{"compound": "orthorhombic InGa4P4Sb", "space_group": "#44", "system": "(100)-oriented surface, thickness t = 7.9 Å", "method": "HSE", "EA [eV]": 3.7}